Computed values

Compound & System & Theory & Remark & Log10 of the defect's diffusivity in cm²/s (charge +2, at 100 °C) & Log10 of the defect's diffusivity in cm²/s (charge +2, at 200 °C) & Log10 of the defect's diffusivity in cm²/s (charge +2, at 300 °C) & Log10 of the defect's diffusivity in cm²/s (charge +2, at 400 °C) \\
\hline
an O vacancy in amorphous InGaZnO4 of low density (4.75 g/cm³) & 168-atom sample no. 8 & HSE06 (relaxed in HSE06) + transition-state theory with r2SCAN prefactors & a learned potential made the glass; not checked against measurements; corrected for the glass's own relaxation; a lower path may be missing & -23.0 & -18.6 & -15.6 & -13.6 \\